compound; symmetry; theory; result
BiGaAsO6; P-31c; r2SCAN meta-GGA; "mean Bader basin volume V_Bader of Bi 15.6 Å³; mean Bader basin volume V_Bader of Ga 6.8 Å³; mean Bader basin volume V_Bader of As 5.8 Å³; mean Bader basin volume V_Bader of O 12.4 Å³"
Hf2Pt2Au; P4/mbm; r2SCAN meta-GGA; "mean Bader basin volume V_Bader of Hf 12.8 Å³; mean Bader basin volume V_Bader of Pt 22.0 Å³; mean Bader basin volume V_Bader of Au 22.9 Å³"
orthorhombic ScY2Zn; Imm2; r2SCAN meta-GGA; "mean Bader basin volume V_Bader of Y 22.1 Å³; mean Bader basin volume V_Bader of Sc 21.1 Å³; mean Bader basin volume V_Bader of Zn 33.2 Å³"
orthorhombic CoRhSb2; Pmma; r2SCAN meta-GGA; "mean Bader basin volume V_Bader of Co 13.0 Å³; mean Bader basin volume V_Bader of Rh 17.5 Å³; mean Bader basin volume V_Bader of Sb 20.9 Å³"
K2ScP2S7; P-1; r²SCAN+rVV10; "mean Bader basin volume V_Bader of K 21.9 Å³; mean Bader basin volume V_Bader of Sc 10.6 Å³; mean Bader basin volume V_Bader of P 10.4 Å³; mean Bader basin volume V_Bader of S 30.6 Å³"
orthorhombic Al2NiPt3; Cmmm; r2SCAN meta-GGA; "mean Bader basin volume V_Bader of Ni 10.8 Å³; mean Bader basin volume V_Bader of Pt 20.6 Å³; mean Bader basin volume V_Bader of Al 5.0 Å³"
monoclinic GePtS4; C2/m; r²SCAN+rVV10; "mean Bader basin volume V_Bader of Pt 15.3 Å³; mean Bader basin volume V_Bader of Ge 10.8 Å³; mean Bader basin volume V_Bader of S 22.8 Å³"
tetragonal Ca2Cl5I2Rb3; I4/mmm; r²SCAN+rVV10; "mean Bader basin volume V_Bader of Rb 30.3 Å³; mean Bader basin volume V_Bader of Ca 12.7 Å³; mean Bader basin volume V_Bader of I 60.2 Å³; mean Bader basin volume V_Bader of Cl 34.3 Å³"
V3CrB4; Pmm2; r2SCAN meta-GGA; "mean Bader basin volume V_Bader of V 8.7 Å³; mean Bader basin volume V_Bader of Cr 9.3 Å³; mean Bader basin volume V_Bader of B 8.7 Å³"
orthorhombic CoLaSb3; Pbcm; r2SCAN meta-GGA; "mean Bader basin volume V_Bader of La 22.9 Å³; mean Bader basin volume V_Bader of Co 13.6 Å³; mean Bader basin volume V_Bader of Sb 29.0 Å³"
rhombohedral GaNiSr2; R3m; r²SCAN+rVV10; "mean Bader basin volume V_Bader of Sr 35.8 Å³; mean Bader basin volume V_Bader of Ni 26.1 Å³; mean Bader basin volume V_Bader of Ga 27.7 Å³"
trigonal AlBaO6Ru; P312; r2SCAN meta-GGA; "mean Bader basin volume V_Bader of Ba 25.1 Å³; mean Bader basin volume V_Bader of Al 3.2 Å³; mean Bader basin volume V_Bader of Ru 9.1 Å³; mean Bader basin volume V_Bader of O 14.7 Å³"